Simulation summary

ScPd deposited on InP(001) | r²SCAN with HSE06 band edges (remark: this method failed its lab check) | electron injection barrier 0.05 eV | hole injection barrier 1.28 eV
Fm-3m Rh2P(110) on Fd-3m MgAl2O4(110) | r²SCAN+rVV10 with HSE06 band edges (remark: this method failed a lab check: a barrier's change between two metals on one substrate) | electron injection barrier 3.62 eV | hole injection barrier 3.65 eV
hexagonal MoP(0001) contact on PbFCl-type NdSF(001) | r²SCAN+rVV10 with HSE06 band edges (remark: this method failed a lab check: a barrier's change between two metals on one substrate; 4f levels left out) | electron injection barrier -0.19 eV | hole injection barrier 2.24 eV
tetragonal InBi(001) contact on tetragonal Ga2AsP(001) [zincblende (100)] | r²SCAN+rVV10 with HSE06 band edges (remark: this method failed a lab check: a barrier's change between two metals on one substrate) | electron injection barrier 1.48 eV | hole injection barrier 0.28 eV
cubic LaRu2(110) contact on rhombohedral Ga2O3(01-12) | r²SCAN+rVV10 with HSE06 band edges (remark: this method failed a lab check: a barrier's change between two metals on one substrate) | electron injection barrier 0.76 eV | hole injection barrier 3.88 eV
ScSe deposited on β-Ga2O3(100) | r²SCAN with HSE06 band edges (remark: this method failed its lab check) | electron injection barrier -0.25 eV | hole injection barrier 4.44 eV
monolayer MoTe2 contacted by IrO2(110) | r²SCAN+rVV10 with HSE06 band edges (remark: this method failed a lab check: a barrier's change between two contacts, against spectra) | electron injection barrier 1.35 eV | hole injection barrier 0.026 eV
tetragonal NbP(101) contact on tetragonal TlSe(110) | r²SCAN+rVV10 with HSE06 band edges (remark: this method failed a lab check: a barrier's change between two metals on one substrate) | electron injection barrier 0.38 eV | hole injection barrier 0.14 eV